Calculated properties

1. tetragonal C<sub>2</sub>MoN<sub>2</sub>Nb<sub>3</sub> (space group #123): r²SCAN+SOC formation energy per atom -0.70 eV/atom
2. MgHgS2 (space group I-42d): r²SCAN-L formation energy per atom -0.87 eV/atom